Calculated properties

When the (010) surface of KTl2Br3 (space group Immm) (16.4 Å film) is calculated with DFT-PBEsol, the electron affinity is 2.47 eV.

We ran DFT-r2SCAN on tetragonal Zr2ZnPd8Ag intermetallic (space group I4mm) (intermediate pair) and found that its density of states within about 0.4 eV of the Fermi level is 0.199 states/eV per atom.

When Cu4ZnCdGe2Se8 (space group Amm2) is calculated with PET-OMat-S (machine-learned potential), the bulk modulus is 57 GPa.

When Ba substituting for Rb in RbKPdBr4 (space group Pmmm) (1 in 8) is calculated with AM05, the substitution energy is -2.00 eV.

When trigonal lithium silver iodide (Li5AgI6) (space group P31m) is calculated with DFT-PBEsol, the volume is 32.0 Å³/atom.

When the (10-10) surface plane of δ-Pd2Al3 (space group P-3m1) (slab thickness = 14.6 Å) is calculated with DFT-PBEsol, the density of states within about 0.2 eV of the Fermi level is 0.310 states/eV per atom.

We ran DFT-PBEsol on monoclinic ZrAg5 intermetallic (space group C2/m) and found that its volume is 17.4 Å³/atom.

We ran DFT-HSE06 on orthorhombic Ag2CuAl2 intermetallic (space group Imm2) and found that its density of states within about 0.4 eV of the Fermi level is 0.265 states/eV per atom.

We ran DFT-r2SCAN on a Pt_Al center (site 2 of 2) in rhombohedral aluminum zirconium carbide (Al4Zr2C5) (space group R-3m) (dopant: Pt, 6.25%) and found that its density of states within about 0.4 eV of the Fermi level is 0.172 states/eV per atom.

When a Vac_Si^{0} center in tetragonal LaCo2SiP (space group I4mm) (relative to the pure elements, supercell of 25 atoms) is calculated with DFT-PBEsol, the formation energy is 2.96 eV.

We ran DFT-PBEsol on a Vac_O^{0} center (next to 2 Bi and 1 Pt) in monoclinic nickel platinum bismuth oxide (NiPtBi2O8) (space group P2/m) (relative to the pure elements, supercell of 24 atoms) (remark: doubtful) and found that its formation energy is 1.70 eV.

When a Vac_Ru^{0} center (site 1 of 2) in orthorhombic calcium ruthenium oxide (Ca2Ru2O7) (space group Imma) (simulation box of 44 atoms) is calculated with N12, the density of states within about 0.4 eV of the Fermi level is 0.602 states/eV per atom, the spin polarisation near the Fermi level is 12.75 %, the net spin moment of the cell is 6.456 μB and the largest spin moment on one atom is 1.457 μB.

When a Nb_Si center in Zn2SiO4-II (site fraction 1/4) is calculated with DFT-PBEsol, the substitution energy is 2.31 eV.

When the (110) surface plane of monoclinic Ba8Pt3Pd2 intermetallic (space group C2/m) (slab thickness = 7.6 Å) is calculated with HISS, the density of states within about 0.2 eV of the Fermi level is 0.539 states/eV per atom.

When Li substituting for Cu in TiNb3Co7Cu (space group R3m) (1 in 4) is calculated with optPBE-vdW, the density of states within about 0.4 eV of the Fermi level is 1.404 states/eV per atom.

We ran PET-OMat-S (machine-learned potential) on Sc3NiPtCu3 (space group P-62c) and found that its transverse speed of sound in a polycrystal is 2.190 km/s and its elastic Debye temperature is 286.9 K.